Simulation summary

(111) surface of silicon with every outermost atom terminated by a single hydrogen atom, etch step (*Si)SiBr3 + HBr(g) → *SiH + SiBr4(g) (HBr breaking the last Si-Si back bond), lateral cell size: 1.15 nm² by RPBE//r2SCAN+rVV10 (remark: not checked against measurements) → E_ads of the reactant (negative if bound) 0.07 eV, net energy change from isolated reactants to isolated products -1.00 eV
RuSi [Pm-3m], cobalt diffusing by the vacancy mechanism, Ru sublattice, paired with V_Ru, rich limits at the elemental references or the onset of spontaneous vacancy formation, other compounds not considered by RPBE on r2SCAN geometries (remark: the same calculation in r2SCAN missed its lab check; an upper bound; diffusion in real samples may be far faster) → activation energy of diffusion with equilibrium vacancies, Ru-rich 4.41 eV, activation energy of diffusion with equilibrium vacancies, Si-rich 3.94 eV
SiO2(101) (α-cristobalite, 4.9 single silanols/nm²), band of the bend of CH bonded to two C (mixed with the C-C stretch of CH bonded to two C; the highest in wavenumber of 8 such; one mode per cell) at the reacting site after the step O-H* + SiPh(OMe)3 → O-SiPh(OMe)2* + MeOH, slab model with a cell area of 1.6 nm² by rev-vdW-DF2 (remark: such values missed their lab check in r2SCAN+rVV10; the product may have lower forms) → harmonic frequency 1421 cm^-1
the reaction Ru(C6H6)(chd)(g) + 3 [AlH(CH3)2]2(g) → RuAl6(s) + 2 C6H6(g) + H2(g) + 6 CH3(g) + 6 CH4(g), chd: 1,3-cyclohexadiene by RPBE//rev-vdW-DF2 (remark: this method missed its lab check, putting depositions too far uphill) → reaction energy from total electronic energies 3.86 eV, ΔG at 200 °C with each gas at 1 bar -3.04 eV, ΔG at 300 °C with each gas at 1 bar -4.37 eV, ΔG at 400 °C with each gas at 1 bar -5.69 eV
m-HfO2, fluorine–niobium defect pair (F(O)–Nb(Hf)), charge 0, spin 1, on the O site with 3 Hf at a mean 2.08 Å, about C1 symmetry, nucleus: Hf with 7 O at 2.02 to 2.26 Å, 3.92 Å from the atom with the most spin by HSE06 (remark: hardly checked against measurements for such a metal; the isotropic part lacks core polarization) → isotropic hyperfine coupling constant of ¹⁷⁷Hf 3.63 MHz, axial part (A∥ − A_iso)/2 of the ¹⁷⁷Hf hyperfine tensor -0.22 MHz
amorphous InGaZnO4 generated with a cooling rate of 270 K/ps, O atom (neighbours Ga at 1.84 Å (which has 4 O), Ga at 1.91 Å (5 O), Zn at 2.02 Å (5 O)), defect-free quenched configuration #5, spectral broadening 1 eV, measured ZnO peak used as the energy calibration standard by r2SCAN with a full core hole (remark: not checked against measurements; a learned potential made the glass) → peak absorption cross section at the oxygen K edge (1st peak out of 3) 1.00 Mb, absolute height of the 2nd of 3 peaks in the oxygen K-edge absorption spectrum 0.76 Mb, peak absorption cross section σ_peak at the oxygen K edge (3rd peak out of 3) 0.54 Mb
Si(SiH3)F2-SiH3 + HF2⁻ + NH4⁺ (aqueous Si–Si cleavage, Si cluster model), 3 more waters included explicitly, 1 mol dm⁻³ etchant with its components already associated, proceeds associatively by ωB97M-V/SMD//B3LYP-D4 (remark: this method missed its lab check; rough, as its top isn't a saddle; B3LYP-D4 and ωB97M-V disagree, so the saddle may be misplaced) → implicit solvation term in ΔG‡ (25 °C) -33.5 kJ/mol, ΔZPVE term in ΔG‡ (25 °C) 4.4 kJ/mol, thermal enthalpy contribution to the Gibbs free energy of activation at 25 °C -0.2 kJ/mol, entropy term (-TΔS) of the free energy barrier at 25 °C 53.2 kJ/mol
amorphous ternary oxide containing gallium and zinc in a mole ratio of 2 to 1, O atom (bonded to 2 Ga and 2 Zn at 1.88 to 2.11 Å), melt-quench model no. 6, without defects by HSE06 on r2SCAN geometries (remark: such values missed their lab check; a learned potential made the glass) → ¹⁷O quadrupole coupling constant (C_Q) 2.21 MHz
a-InGaZnO (In:Ga:Zn = 1:1:2), Zn atom (neighbours O at 1.94, 1.99 and 2.03 Å; H at 1.67 Å; nearest metal Zn at 2.69 Å; 1.67 Å from the defect) at an O vacancy with one H 2.1 Å away (charge -1; as H on metal; the missing O was bonded to 1 Ga and 3 Zn; the metals nearest to the vacant site are Ga at 1.5 Å, Zn at 1.7 Å, Zn at 1.8 Å, Zn at 2.0 Å and Zn at 3.3 Å) by LAK ΔSCF on r2SCAN geometries (remark: not checked against measurements; a learned potential made the glass; it may ionize in a larger cell; metals trap two of the electrons, and in HSE06 such forms are almost never as stable as charge +1; without the cell's charged background, about 0.2 eV higher per unit of positive charge) → Zn 2p BE shift vs. mean Zn BE of the defect-free film -0.24 eV
amorphous In-Ga-Zn oxide (In:Ga:Zn = 2:1:1), O atom (neighbours Ga at 1.83 Å (which has 4 O), Zn at 1.94 Å (4 O), In at 2.11 Å (5 O); 3.02 Å from the defect) at an O vacancy (charge +2; the missing O was bonded to 1 In, 2 Ga and 1 Zn; nearest metals Ga at 2.1 Å, Ga at 2.3 Å, In at 2.7 Å, Ga at 3.0 Å and Zn at 3.0 Å) by LAK ΔSCF on r2SCAN geometries (remark: not checked against measurements; a learned potential made the glass; includes a lasting rearrangement of the glass; without the cell's charged background, about 0.2 eV higher per unit of positive charge) → O 1s BE shift vs. mean O BE of the defect-free film 0.34 eV
rock-salt MgO with 12 Be for Mg in 16 formula units, lowest arrangement found, stress-free, space group C2/m by r2SCAN+rVV10 (remark: not checked against measurements; the rock-salt cell is probably only metastable; the structure is a saddle, not a minimum) → mean Be–X distance (X = bonded atom) 1.743 angstrom, min. Be bond length 1.605 angstrom, ECN of Be 4.3, largest beryllium shift from the ideal position 0.48 angstrom, mean Mg–X distance (X = bonded atom) 2.022 angstrom, min. Mg bond length 1.958 angstrom
cubic GaP, tantalum on the gallium site, most favourable atomic arrangement for each defect charge by HSE06 (remark: the spin is unsure; not checked against measurements) → (0/−) level relative to the valence band maximum 2.19 eV, pressure derivative of the (0/-1) level position above the valence-band maximum -8 meV/GPa, pressure coefficient of the energy separation from the (0/-1) level up to the CBM -12 meV/GPa
H diffusion along the (11-24)[1-100] symmetric tilt grain boundary in hcp Ru by RPBE (remark: the same calculation in r2SCAN missed its lab check) → segregation energy, E_seg, with respect to the most stable bulk site in Ru (negative for attraction) -0.35 eV
bare Ir(111), reaction MoOCl4 → MoOCl3* + Cl* (dissociative adsorption), 1.02 nm² cell by r2SCAN+rVV10 (remark: this method missed its lab check on barriers; a higher saddle may lie on the way; a lower path may exist; the saddle covers only a later part of the step; the saddle covers only part of the step) → backward reaction barrier 0.42 eV
antipolar orthorhombic (Pbca) ZrO2 doped with 3.12 cat.% Be, charge-compensated by oxygen vacancies on 1.56% of the O sites, lattice-matched to the polar phase's (111) plane under +2% biaxial strain, own minimum-energy orientation, cation disorder from a single Zr31BeO63 SQS by LDA (remark: not checked against measurements) → smallest pseudocubic lattice constant 5.042 angstrom, second-longest pseudocubic lattice parameter 5.076 angstrom, length of the longest pseudocubic cell edge 5.262 angstrom
TiO2 (anatase, 16 f.u.) with 2 of the Ti sites occupied by Nd and 1 of the O sites vacant, most stable configuration found, fully relaxed, Pm symmetry, ideal anatase axes, a ≤ b by LDA (remark: the same calculation in PBEsol on the r2SCAN+rVV10 structure missed its lab check; the anatase cell is partly reconstructed; functionals give different space groups) → high-frequency dielectric constant along a 6.48, b-axis optical permittivity 6.10, ε_∞ (E ∥ c) 5.81